Simulation summary

According to r2SCAN, the (110) surface plane of SrMg2Au (Cmcm, No. 63) (16.4 Å thick film) has a vacuum work function of 3.46 eV.
According to HSE06, the (11-20) surface plane of LaIrAl2 (R3m, No. 160) (6.5 Å thick film) has a vacuum work function of 3.77 eV.
At the LDA level, the (11-20) surface plane of NbAuAl (P-6m2, No. 187) (10.9 Å thick film) (remark: doubtful: the smearing may have much effect on the result) shows a vacuum work function of 4.53 eV.
According to r2SCAN, the (010) surface plane of Sc2AgGa2 (C2/m, No. 12) (6.3 Å thick film) has a vacuum work function of 4.06 eV.